Simulation summary

We ran HSE03 on SnPbCs₂I₅Br (Pmmm) (remark: doubtful: it includes the strain energy of another functional's geometry) and found that its excess enthalpy over a mechanical mixture of P4/mmm Cs₂PbSnBr₆ and P4/mmm Cs₂PbSnI₆ is 14.02 meV/atom.